PW91 run on scandium indium aluminum nitride ScInAlN3 (P3m1), (11-20) surface, 9.4 Å thick layer finished: calculated minimum vertical band gap = 0.395 eV
rVV10 run on MoWS2Se2 (Pm) finished: ΔEf = -0.73 eV atom⁻¹
r²SCAN run on gallium aluminum phosphide Ga3Al2P5 (Cm), neutral antisite Ga on the Al sublattice (site 1 of 2), 30-atom cell, μi = μi(pure element) (remark: doubtful: it includes the strain energy of another functional's geometry) finished: E_form = 0.50 eV
PBE+D3(BJ) run on K3RbSe2Br6Cl6 (R3m) (remark: doubtful) finished: reciprocal of the direction-averaged inverse hole effective mass = 1.305 mₑ
PET-OMat-S+D3(BJ) (machine-learned potential) run on Ti2PtPdSi2 (Pmn21), Al substituting for Si (next to 1 Pd, 3 Pt and 5 Ti), 1 in 8 finished: substitution energy = 0.78 eV
DFT-LDA run on niobium tungsten rhenium sulfide NbW2ReS8 (Pmm2) finished: density of states within about 0.4 eV of the Fermi energy = 0.349 states/eV per atom
GGA-PBEsol run on sodium lithium niobium oxide NaLiNb2O6 (R3), neutral antisite Li on the Nb sublattice (site 2 of 2), supercell of 40 atoms finished: calculated widest DOS gap near the Fermi level EF = 2.826 eV, calculated HOMO-LUMO gap = 0.000 eV
DFT-LDA run on WMo3S8 (Cm), sheet, 2 layers (remark: doubtful) finished: electron affinity (EA) = 4.47 eV
rev-vdW-DF2 run on GeSb2Se2Te2 (R3m) (remark: doubtful: the gap is so narrow that the bands may be crossed or inverted) finished: calculated band-gap energy = 0.02 eV
r²SCAN run on L10 GaMn, (110) surface, 7.7 Å thick layer finished: density of states within about 0.2 eV of the Fermi energy = 0.609 states/eV per atom, spin polarization P close to the Fermi level = -34.94 %, maximum site-projected spin moment = 3.702 μ_B
GGA-PBEsol run on YLu3O6 (R3) finished: εs = 14.9
GGA-PBE run on TiGeSb (P4/nmm), (100) surface, 7.4 Å film finished: E_vac − EF = 4.27 eV
GGA-PBEsol run on chalcopyrite AlCuS2, (110) surface, 9.4 Å thick layer finished: calculated minimum vertical band gap = 1.701 eV [experiment: bulk AlCuS2 (chalcopyrite, I-42d): band gap 3.5 eV (298 K)]
GGA-PBEsol run on Ta-W compound TaW, (100)-oriented film, t ≈ 11 Å, outermost W atoms replaced with Nb finished: mean distance to the closest neighbouring atom = 2.728 Å, thickness between the outermost atoms = 9.541 Å, distance from a substituted site to the nearest host atom in the film = 2.685 Å
PET-MAD-S 1.6 (machine-learned potential) run on In4As3P (P-43m) finished: ΔEf = -0.38 eV atom⁻¹
PET-OMat-S (machine-learned potential) run on Sc4GaN5 (C2/m), (110) surface, 5.9 Å film finished: specific surface energy = 2.32 J/m²
GGA-PBEsol run on titanium tungsten telluride TiWTe8 (P422), (100) surface, 6.4 Å thick layer finished: mean distance to the closest neighbouring atom = 2.816 Å, vertical distance between the film's topmost and bottommost nuclei = 4.201 Å, separation of the closest pair of atoms = 2.793 Å
DFT-LDA run on cesium potassium chloride Cs3KCl4 (Im-3m) finished: mean atomic volume = 29.9 Å³/atom
PET-MAD-S 1.6 (machine-learned potential) run on tin silicide Sn3Si (P-4m2) finished: Hill shear modulus = 22.94 GPa, aggregate Young's modulus Y (VRH) = 59.21 GPa, ΔE_mix vs. Fd-3m Si and Fd-3m Sn = 116.3 meV atom⁻¹, polycrystalline Poisson's ratio ν (Hill average) = 0.290, aggregate compressional wave velocity VP = 3.899 km/s, polycrystalline transverse sound velocity = 2.120 km/s
PET-MAD-S 1.6 (machine-learned potential) run on Mg2PBr (R3m), (11-20) surface, 4.2 Å thick layer finished: specific surface energy = 0.38 J/m²
GGA-PBEsol run on tin sulfide SnS (Pnma), (010) surface, 4.0 Å thick layer finished: electron affinity (EA) = 3.98 eV [experiment: SnS (Pnma): electron affinity 3.65 eV (single crystal, 300 K, XPS and IPES)]
r²SCAN run on AlB2-type YB2, neutral O in an interstitial position, supercell of 24 atoms finished: density of states within about 0.4 eV of the Fermi energy = 0.253 states/eV per atom
rev-vdW-DF2 run on tungsten molybdenum carbide WMo2C3 (Cm), (010) surface, 8.7 Å thick layer finished: E_vac − EF = 4.47 eV
BLYP+D3 run on magnesium zinc indium oxide MgZn2In2O6 (R3m) finished: ΔEf = -2.00 eV atom⁻¹